According to HSEsol, Sb4As2SeS2 [P1] (P1 order) has a computed VBM–CBM gap of 0.00 eV.

According to DFT-HSE06, cubic Y₃Fe₅O₁₂ [Ia3̄d] (remark: doubtful: the run may have ended in a false, metastable or unconverged electronic or spin state) has a computed VBM–CBM gap of 3.14 eV. When it is measured, the band gap is 2.8 eV.

At the WC level, tetragonal ordered In₀.₈Ga₀.₂P [I4̄] (cell parameters taken from In₄GaAs₅) (remark: doubtful: the gap is so narrow that the bands may be crossed or inverted) shows a computed VBM–CBM gap of 0.02 eV. When unstrained In0.8Ga0.2P (alloy, F-43m) is measured, the band gap is 1.54 eV (single crystal, 300 K, direct, absorption).

According to optB88-vdW+SOC, monoclinic W₄Ir₃RhCo₂ [C2] has a computed VBM–CBM gap of 0.00 eV.

At the MS-B86bl level, trigonal BaOsGeO₆ [P312] (shear strain of +2.4% between the [11̄00] and [112̄0] directions) (remark: doubtful: the gap is so narrow that the bands may be crossed or inverted) shows a computed VBM–CBM gap of 0.12 eV.

According to DFT (LDA), orthorhombic Sn₂Si₄C₅Ge [Pmm2] has a computed VBM–CBM gap of 0.00 eV.

At the N12-SX level, tetragonal Sc₂TiZnN [P4/mmm] shows a computed VBM–CBM gap of 0.00 eV.

According to r²SCAN-L, orthorhombic Co₅Al₆ [Immm] (ε = +1.6% along [100], all other strain components zero) has a computed VBM–CBM gap of 0.00 eV.

According to TASK, monoclinic Li₂InGaSe₂Te₂ [C2] has a computed VBM–CBM gap of 2.94 eV.

At the DFT-PBEsol level, orthorhombic InSb₂Al₂P₅ [C222₁] shows a computed VBM–CBM gap of 0.00 eV.

At the r²SCAN-L level, cubic Cs₂KYBr₆ [Fm3̄m] ((001) plane strained biaxially by +1.2%) shows a computed VBM–CBM gap of 4.57 eV.

At the DFT-HSE06 level, terbium gallium garnet (Tb₃Ga₅O₁₂) shows a computed VBM–CBM gap of 3.68 eV.

According to SCAN0, AgAu2PSe4 [I-42m] has a computed VBM–CBM gap of 1.18 eV.

According to DFT-r2SCAN, orthorhombic Hg₄ZnSe₄Te [Imm2] ((001) plane strained biaxially by -2%) has a computed VBM–CBM gap of 0.00 eV.

At the OFR2 level, NbSn [I4/mmm] (-0.8% uniaxial strain along [001]) shows a computed VBM–CBM gap of 0.00 eV.

At the OFR2 level, Au3Mg [I4/mmm] (+2% uniaxial strain along [001], other dimensions held) shows a computed VBM–CBM gap of 0.00 eV.

According to DFT-HSE06, tetragonal LaPt₂Zn₂ [I4/mmm] has a computed VBM–CBM gap of 0.00 eV.

According to mBJ+SOC, Al2S3 [I41md] has a computed VBM–CBM gap of 4.30 eV. As measured, Al2S3 (α, P61) has a band gap of 4.1 eV (300 K).

At the AM05 level, orthorhombic Li₂MgBr₄ [Cmmm] (ε = +1.6% along [010], all other strain components zero) shows a computed VBM–CBM gap of 4.59 eV.

According to DFT (LDA), rhombohedral In₃Se₂ [R3̄m] has a computed VBM–CBM gap of 0.00 eV.

According to DFT (LDA), rhombohedral GeSb₂S₄ [R3̄m] has a computed VBM–CBM gap of 0.00 eV.

At the rMS-RPBEl level, Pt5NiPdSi2 [I-4m2] (-0.5% biaxial strain in the (001) plane) shows a computed VBM–CBM gap of 0.00 eV.

At the QSGW level, rhombohedral LiAuCl₂ [R3̄m] shows a computed VBM–CBM gap of 6.16 eV.

At the vdW-DF-cx level, C49 ZrSi₂ ((010) plane strained biaxially by +1%) shows a computed VBM–CBM gap of 0.00 eV. In the lab, unstrained ZrSi2 (Cmcm) shows a band gap of 0 eV (metallic, no gap).